With HSE06-D3//r2SCAN+rVV10, we obtain for Me2O adsorbed on α-cristobalite SiO2(101) with 4.9 single silanols per nm² (0.61 intact molecules per nm²) (remark: the same calculation in r2SCAN+rVV10 missed its lab check) an adsorption energy (negative if bound) of -0.63 eV. Calculations on Hf(NMe2)4 adsorbed on hydroxylated monoclinic HfO2(001), with 7.6 bridging OH per nm² (coverage 0.95 per nm², intact) with RPA@PBEsol//r2SCAN+rVV10 (remark: not checked against measurements; at best metastable, as a reacted form is lower in r2SCAN+rVV10) yield an adsorption energy (negative if bound) of -2.12 eV. With ωB97M-V//r2SCAN+rVV10, we obtain for atomic F adsorbed on Si(111), with one F on each top Si atom (coverage 0.87 per nm²) (remark: not checked against measurements; an idealized termination; a bond of the surface opens) an adsorption energy (negative if bound) of -3.34 eV and an adsorption energy (against half a free F2 molecule) of -2.52 eV. With ωB97M-V//r2SCAN+rVV10, we obtain for CH4 adsorbed on bare α-Al2O3(0001) (coverage 0.73 per nm², intact) an adsorption energy (negative if bound) of -0.37 eV.